## rock-salt ScS (Fm-3m), W substituting for Sc, 1 in 16
DFT-LDA results
mean density of states in a window of roughly ±0.4 eV centred on E<sub>F</sub>: 0.550 states/eV per atom

## MnGeTe<sub>3</sub> (R-3), isolated sheet, 2 ML
r2SCAN+rVV10 results
net magnetic moment μ: 0.80 Bohr magnetons per atom

## SiO<sub>2</sub> (Cmc2<sub>1</sub>), N replacing O (N<sub>O</sub>) (site 2 of 5), 1/16 substitution
TM results
total spin moment m<sub>s</sub> of the cell: 1 μB
maximum local spin moment: 0.553 μB

## MnFe2Ni2 (R-3m), (0001) surface, 12.0 Å film
DFT (PBEsol) results
surface energy: 2.90 J m-2

## BaCa3Sb2O (I4mm)
DFT (PBEsol) results
second-order elastic constant C<sub>33</sub>: 47.77 GPa
second-order elastic constant C<sub>44</sub>: 20.94 GPa
highest Γ-point phonon frequency of the simulation cell: 318.1 1/cm
VRH Poisson's ratio: 0.237
polycrystalline P-wave velocity: 4.128 km s⁻¹
transverse acoustic velocity v<sub>T</sub> in polycrystalline form: 2.422 km s⁻¹

## Ni<sub>2</sub>TaP<sub>2</sub> (11-20) (P-3m1), t<sub>film</sub> = 14.6 Å
TM results
remark: doubtful: it includes the strain energy of another functional's geometry
surface energy: 1.78 J m-2

## AuPd<sub>2</sub>Ca<sub>3</sub>, (110)-oriented film, ~7 Å thick, outermost Au replaced by Ag
DFT (PBEsol) results
average nearest-neighbor distance ⟨d<sub>NN</sub>⟩: 2.938 Å
thickness between the outermost atoms: 5.050 Å
distance from a substituted site to the nearest host atom in the film: 3.013 Å

## Hf3ZrN4 (P63/mmc), Bi substituting for Hf (site 1 of 2), 16.7% Bi
r2SCAN meta-GGA results
doped-site bond distance d<sub>avg</sub>, averaged over the 6 nearest neighbours: 2.962 Å
volumetric strain based on volume per atom: 10.30 %